Calculated properties

Q: What does harmonic transition-state theory on RPBE//rev-vdW-DF2 give for the reaction Ni(CO)$_{4}$* → Ni(CO)$_{3}$* + CO* on the Ni/Si termination of NiSi(111) precovered by N(CH$_{3}$)$_{2}$ at 2.6 per nm² (slab cell with a surface area of 1.16 nm²) (remark: the layer rearranges into a higher form than its reference, and a lower one may exist; may be too fast, as any rise to the separated fragments isn't counted; the reactant is unbound in this method, so this means little)?
A: The log10 of the forward rate constant in s⁻¹ (200 °C) is -9.8, the log10 of the forward rate constant in s⁻¹ (300 °C) is -6.4 and the log10 of the forward rate constant in s⁻¹ (400 °C) is -4.0.

Q: What does optB88-vdW on rev-vdW-DF2 geometries give for an ordered monolayer of the alcohol C12H26O (R-OH → RO* + ½ H2, R = dodecyl) on pristine Al(111) (grafting density 4.84 molecules/nm², 1 per simulation cell) (remark: this kind of calculation missed its lab check; such changes were mostly too negative; noisy by about 0.05 eV; a thicker slab binds a little more weakly)?
A: The change in work function on coating is -2.21 eV.

Task: estimate the r²SCAN molecular dynamics result for the recoil ejection of Br from the surface of (110)-oriented copper with 8.4 × 10¹⁴ bromine atoms/cm² added to its bare surface (single recoil event of 3.423 eV, outermost Br knocked outward at 0° to the surface normal, 2 Br-Cu bonds to the substrate, 0.72 nm² supercell at 0 K) (remark: may be off, as the trajectory didn't conserve energy well).
Answer: force pulling the Br back (at 21.04 fs) 1.32 eV/Å, force pulling the Br back (at 38.76 fs) 1.29 eV/Å, force pulling the Br back (at 63.13 fs) 1.10 eV/Å, force pulling the Br back (at 86.88 fs) 0.87 eV/Å, force pulling the Br back (at 120.6 fs) 0.64 eV/Å and force pulling the Br back (at 156.47 fs) 0.30 eV/Å

Task: estimate the DD-PBE0 on HSE06 geometries result for substitutional Cd in germanium (at the measured lattice, charge 0, spin 1, about C3v symmetry, nucleus: Ge with 4 Ge at 2.45 Å, 6.12 Å from the atom with the most spin, mean of 6 alike) (remark: probably depends on the cell's size; sensitive to the k-mesh; the isotropic part lacks core polarization).
Answer: isotropic ⁷³Ge hyperfine coupling a -0.18 MHz and axial ⁷³Ge hyperfine coupling b (A∥ = a + 2b) -0.57 MHz

Q: What does HSE06 on r²SCAN geometries give for a Zn atom (bonded to 4 O; 3.80 Å from the defect) at an O vacancy holding one H (charge -1; as H on metal; the missing O was bonded to 1 In and 3 Zn; nearest metals Zn at 1.5 Å, Zn at 1.9 Å, In at 2.2 Å, Zn at 2.7 Å and Zn at 2.9 Å) in amorphous indium zinc oxide with an atomic In:Zn ratio of 1:3 (remark: such values missed their lab check; a learned potential made the glass; it may ionize in a larger cell; metals trap two of the electrons, and in HSE06 such forms are almost never as stable as charge +1)?
A: The quadrupole coupling C_Q of ⁶⁷Zn is -16.3 MHz.

Task: estimate the DD-PBE0 on HSE06 geometries result for Ba incorporated on the Hf sublattice complexed with W incorporated on the Hf sublattice in baddeleyite-type hafnium oxide (charge -2, spin 1, about C1 symmetry, nucleus: Ba with 8 O at 2.35 to 3.34 Å, part of the defect, 3.38 Å from the atom with the most spin).
Answer: quadrupole coupling eQVzz/h of ¹³⁷Ba 119 MHz and net spin on the atom (in its Voronoi cell) 0.001 electrons

Q: What does HSE06 give for Pt incorporated on the Ga sublattice in gallium arsenide (charge -2, spin 1/2, about Cs symmetry, nucleus: Pt with 4 As at 2.41 to 2.42 Å, part of the defect and with the most spin) (remark: transition-metal guests' couplings missed their lab check; much of the isotropic part may be the PAW potential's error; the orbital term is left out, and may be large)?
A: The principal ¹⁹⁵Pt hyperfine value (smallest in size) is 308 MHz, the principal ¹⁹⁵Pt hyperfine value (middle in size) is -331 MHz, the principal ¹⁹⁵Pt hyperfine value (largest in size) is -481 MHz and the core-polarization part of the isotropic ¹⁹⁵Pt hyperfine coupling is -607 MHz.

Task: estimate the r2SCAN result for Al incorporated on the Si sublattice complexed with S incorporated on the O sublattice in α-quartz silica (global-minimum configuration found for each charge state) (remark: not checked against measurements).
Answer: relaxation volume (charge -1, Fermi level at the valence band top) 29.9 Å³, relaxation volume (charge -1, Fermi level at the conduction band bottom) 14.9 Å³, slope of the formation energy with tensile biaxial strain in the (001) plane (charge -1, Fermi level at the valence band top) -135 meV/%, slope of the formation energy with tensile strain under uniaxial stress along [100] (charge -1, Fermi level at the valence band top, minimum over orientations) -89 meV/% and slope of the formation energy with tensile strain under uniaxial stress along [100] (charge -1, Fermi level at the valence band top, maximum over orientations) -24 meV/%

Task: estimate the HSE06-D3(BJ)//r²SCAN+rVV10 result for the etch step (*N)2(*NH)SiF + HF(g) + H2O(g) → (*N)2SiF2 + *NH2 + H2O(g) (HF breaking the Si-N back bond (to *NH), with H2O as the proton's relay) on a-Si$_{3}$N$_{4}$ surface model with 4.3 NH$_{2}$ sites and 4.3 NH sites per nm² (at the silicon atom that originally has one 1.61 Å Si-F bond and 1.70, 1.78 and 1.82 Å Si-N bonds, losing the 1.70 Å bond, 1.16 nm² per cell) (remark: not checked against measurements; its edge-sharing tetrahedra may be unusually reactive; one patch of a glass that a learned potential made; one site of one small amorphous model; the surface is metastable, as it has a lower form).
Answer: reaction energy (from the separated reactants to the separated products) 1.23 eV

Q: What does RPBE on r²SCAN geometries give for Os incorporated on the Ta sublattice in hexagonal Ta$_{2}$AlC (space group P6$_{3}$/mmc, no. 194) (remark: not checked against measurements)?
A: The solution energy (against bulk Os and bulk Ta) is 2.01 eV.

Q: What does LAK on r²SCAN geometries give for a Zn atom (bonded to 5 O; 2.53 Å from the defect) at interstitial H (charge +1; as a hydroxyl; nearest metals Zn at 2.4 Å, In at 2.5 Å, Zn at 2.5 Å, In at 2.6 Å and Zn at 2.7 Å) in amorphous In-Ga-Zn oxide (In:Ga:Zn = 1:1:4) (remark: such values missed their lab check; a learned potential made the glass; includes a lasting rearrangement of the glass)?
A: The quadrupole coupling C_Q of ⁶⁷Zn is -24.4 MHz.

Task: estimate the rev-vdW-DF2 result for a parallel bilayer of GaSe-type AlSe on SnS2 in AbC AbbA stacking (sites lettered from the bottom, anions in capitals, strained to a common lattice) (remark: not checked against measurements; sensitive to the choice of valence shells).
Answer: interlayer spacing between the facing atomic planes 3.061 Å

Q: What does HSE06 give for P incorporated on the Si sublattice complexed with a Hf-site vacancy in zircon-type hafnium silicate (charge 0, spin 1/2, about C1 symmetry, nucleus: O with 1 Si at 1.70 Å and 1 Hf at 2.36 Å, with the most spin) (remark: this charge is never the stable one)?
A: The isotropic ¹⁷O hyperfine coupling a is -39.7 MHz, the axial ¹⁷O hyperfine coupling b (A∥ = a + 2b) is -131 MHz, the quadrupole coupling eQVzz/h of ¹⁷O is -14.8 MHz, the field-gradient asymmetry η is 0.36, the net spin on the atom (in its Voronoi cell) is 0.888 electrons and the net s spin on the atom (in its PAW sphere) is 0.011 electrons.

Q: What does ωB97M-V/C-PCM//B3LYP-D4 give for the aqueous cleavage of the Si-O bond of Si(OH)3-OAl(OH)3⁻ (a cluster model of a silicate of Al) by HF with H3O⁺ (3 further explicit waters, etchant at 1 mol/L, its parts already together, associative path) (remark: this method missed its lab check; includes the metal's uptake of water; the metal may hold too few waters; forms with a further bridge, which can be much lower, were left out)?
A: The Gibbs energy of the fourth intermediate relative to the separated reactants (adduct, 25 °C) is -48.1 kJ/mol and the Gibbs energy of the product complex relative to the separated reactants (25 °C) is -60.9 kJ/mol.

Q: What does LAK on r²SCAN geometries give for an O atom (bonded to 2 Ga and 1 Zn; 3.27 Å from the defect) at an O vacancy (charge +2; the missing O was bonded to 3 Ga; nearest metals Ga at 2.6 Å, Ga at 2.7 Å, Ga at 2.8 Å, Ga at 3.0 Å and Ga at 3.4 Å) in amorphous gallium zinc oxide with an atomic Ga:Zn ratio of 5:1 (remark: such values missed their lab check; a learned potential made the glass; the sign means little, as η is near 1)?
A: The quadrupole coupling C_Q of ¹⁷O is -5.18 MHz.

Q: What does rev-vdW-DF2 give for the band of the Hf-Cl stretch of Cl bonded to Hf (one mode per cell) at the reacting site after the step HfCl4 → HfCl3* + Cl* on bare rutile SnO$_{2}$(110) (1.3 nm² per periodic cell) (remark: such values missed their lab check in r2SCAN+rVV10; the product may have lower forms)?
A: The harmonic wavenumber is 393 cm-1.